Crystal, Symmetry, Case, Functional, Mean radial shift ⟨Δr⟩ of the defect's first neighbours (negative if inward) [Å], Maximum change in position of a host atom [Å]
Tl2HgSiTe4, I-42m, "neutral Si vacancy, 32-atom cell", DFT-r2SCAN, 0.588, 0.932
LiH2AsOF6, Imma, "V_Li⁰ center, periodic cell with 44 atoms", DFT-r2SCAN, 0.031, 0.866
MnB2, P6/mmm, "V_B⁰ center, periodic cell with 24 atoms", DFT-PBEsol, -0.056, 0.056
Ti4Nb3Pd, Pmmm, "V_Nb⁰ center (site 2 of 2), periodic cell with 32 atoms", DFT-r2SCAN, -0.139, 0.257
CoCuAl3, R3m, "V_Al⁰ center (next to 3 Co), periodic cell with 35 atoms", DFT-PBEsol, -0.109, 0.164
La2Ni4AlP3, P-4m2, "Al_P⁰ center (4-fold site), periodic cell with 30 atoms", DFT-r2SCAN, 0.119, 0.120
La2Pt3AgSn4, P-4m2, "neutral Pt vacancy (5-fold site), 30-atom cell", DFT-r2SCAN, -0.185, 0.451
InGa3Al2N6, P31m, "In_Al⁰ center, periodic cell with 36 atoms", DFT-HSE06, 0.195, 0.205